First-principles data

PBE0 run on LuCdF5 (space group Cc) finished: net magnetization = 0.00 μB per atom
DD-RSH-CAM with spin-orbit coupling run on GeSiAs2 (space group Pm) finished: calculated E_g^dir − E_g (DD-RSH-CAM) = 0.00 eV
HSE06, on the structure from r2SCAN+U run on MoO(OH) (space group R3m) finished: ε_∞ = 4.27
r2SCAN run on Sr2SiO4 (space group Pna21) finished: net magnetization = 0.00 μB per atom
r2SCAN run on BONH2 (space group Cc) finished: net magnetization = 0.00 μB per atom
r2SCAN+rVV10 run on Bi2PTe3I2Br (space group Cm), (010) surface plane finished: E_surf = 0.48 J/m2
r2SCAN+rVV10 run on CaPb3Se3S (space group Pm-3m) finished: incompressibility = 56 GPa
r2SCAN run on LiAl2NbN4 (space group Pmn21), (110) surface plane finished: E_surf = 1.57 J/m2